First-principles data

Compound & Symmetry & Method & Highest Gamma-point phonon wavenumber of the calculated cell [cm⁻¹] & Maximum local spin moment [μB] \\
\hline
Ba1 Co2 O6 & P-31m & HSE & 703.9 & 1.467 \\